SevenNet-0 (machine-learned potential) gives AuCu3-type MgPd₃ an average volume per atom of 16 Å³/atom. DFT (PBEsol) gives AlRhRuTa in P4mm an electronic DOS in a window of about ±0.2 eV centered on the Fermi energy of 0.586 states/eV per atom, a ⟨v_F⟩ of 4.422 10⁵ m/s, a Voigt–Reuss–Hill shear modulus of 95.14 GPa, a Hill-averaged Young's modulus of 251.5 GPa, an elastic constant C11 of 354.7 GPa and an elastic constant C12 of 151.6 GPa.